Calculated properties

compound, case, theory, remark, net Ir deposition per ALD cycle at 300 °C [atoms/nm²]
"AB-type thermal ALD process for Ir on Ir(100) (A = Ir(butadiene)Cp, B = HCOOH)", "doses: 10 Pa for 2 s then 100 Pa for 10 s, with 5 s purges", a mean-field microkinetic model on optB88-vdW//rev-vdW-DF2 (worse than guessing on published processes), "this model missed its lab check; the model has no sink for the precursor's carbon, so any that stays limits growth; self-limited growth, with solid C favoured; the cycles swing, perhaps falsely, and their mean is taken", 0.65